Calculated properties

At the PBEsol level, Be2Si2Bi3Sb in C2 shows a Voigt–Reuss–Hill shear modulus of 34.10 GPa, an E_Hill of 84.53 GPa, a polycrystalline Poisson's ratio ν (Hill average) of 0.239, a polycrystalline longitudinal sound velocity of 3.897 km/s and a polycrystalline transverse sound velocity of 2.281 km/s.
According to PET-MAD-S 1.6 (machine-learned potential), Sc2GaCu3O6 in #12 has a Voigt–Reuss–Hill shear modulus of 52.80 GPa, an E_Hill of 141.8 GPa, a max. Γ phonon freq. (computed cell) of 690.7 cm^-1, a mixing energy relative to ScCuO2 and GaCuO2 in the R-3m structure of 28.23 meV/atom, a polycrystalline Poisson's ratio ν (Hill average) of 0.343 and a polycrystalline longitudinal sound velocity of 6.583 km/s.
At the PBEsol level, Sr2AuO2Br in #166 shows a Voigt–Reuss–Hill shear modulus of 17.94 GPa, an E_Hill of 48.30 GPa, an elastic stiffness constant C11 of 83.02 GPa, an elastic stiffness constant C12 of 44.90 GPa and an elastic stiffness constant C13 of 33.05 GPa.
According to PET-OMAD-S (machine-learned potential), MgAg2Sn in #123 has a Voigt–Reuss–Hill shear modulus of 23.14 GPa, an E_Hill of 62.66 GPa, an elastic stiffness constant C11 of 108.2 GPa, an elastic stiffness constant C12 of 45.66 GPa, an elastic stiffness constant C13 of 57.28 GPa and an elastic stiffness constant C33 of 106.7 GPa.
At the SevenNet-0+D3(BJ) (machine-learned potential) level, YLuPSbO8 in I-4m2 shows a Voigt–Reuss–Hill shear modulus of 52.85 GPa, an E_Hill of 141.1 GPa, an elastic stiffness constant C11 of 238.3 GPa, an elastic stiffness constant C12 of 69.79 GPa, an elastic stiffness constant C13 of 95.73 GPa and an elastic stiffness constant C33 of 300.7 GPa.
At the PET-OMAD-S (machine-learned potential) level, SrPdH4 in #71 shows a Voigt–Reuss–Hill shear modulus of 18.36 GPa, an E_Hill of 47.73 GPa, a polycrystalline Poisson's ratio ν (Hill average) of 0.300, a polycrystalline longitudinal sound velocity of 3.714 km/s, a polycrystalline transverse sound velocity of 1.987 km/s and a Debye characteristic temperature from elastic data of 290.3 K.
According to PET-OMat-S (machine-learned potential), ordered Hf0.75Zr0.25 in #65 has a Voigt–Reuss–Hill shear modulus of 38.21 GPa, an E_Hill of 100.2 GPa, a polycrystalline Poisson's ratio ν (Hill average) of 0.311, a polycrystalline longitudinal sound velocity of 3.479 km/s, a polycrystalline transverse sound velocity of 1.822 km/s and a Debye characteristic temperature from elastic data of 214.6 K.
At the PBEsol level, KTiO3 in C2/m shows a Voigt–Reuss–Hill shear modulus of 52.14 GPa, an E_Hill of 135.2 GPa, a polycrystalline Poisson's ratio ν (Hill average) of 0.296, a polycrystalline longitudinal sound velocity of 6.996 km/s and a polycrystalline transverse sound velocity of 3.763 km/s.
At the MACE-MPA-0 (machine-learned potential) level, RbPN2 in #227 shows a Voigt–Reuss–Hill shear modulus of 105.3 GPa, an E_Hill of 259.2 GPa, an elastic stiffness constant C11 of 241.4 GPa, an elastic stiffness constant C12 of 119.7 GPa, an elastic stiffness constant C44 of 152.1 GPa and a polycrystalline Poisson's ratio ν (Hill average) of 0.230.
At the MACE-MPA-0 (machine-learned potential) level, Au2CdGeSe2S2 in #1 shows a Voigt–Reuss–Hill shear modulus of 9.60 GPa, an E_Hill of 24.61 GPa, a polycrystalline Poisson's ratio ν (Hill average) of 0.282, a polycrystalline longitudinal sound velocity of 2.244 km/s, a polycrystalline transverse sound velocity of 1.237 km/s and a Debye characteristic temperature from elastic data of 137.7 K.
At the MACE-MPA-0 (machine-learned potential) level, YMn2In in #160 shows a Voigt–Reuss–Hill shear modulus of 40.61 GPa, an E_Hill of 104.0 GPa, an elastic stiffness constant C11 of 136.0 GPa, an elastic stiffness constant C12 of 61.82 GPa, an elastic stiffness constant C13 of 50.23 GPa and an elastic stiffness constant C33 of 116.4 GPa.
According to SevenNet-0 (machine-learned potential), YZnP in #187 has a Voigt–Reuss–Hill shear modulus of 11.77 GPa, an E_Hill of 33.54 GPa, an elastic stiffness constant C11 of 92.63 GPa, an elastic stiffness constant C12 of 84.09 GPa, an elastic stiffness constant C13 of 48.84 GPa and an elastic stiffness constant C33 of 116.5 GPa.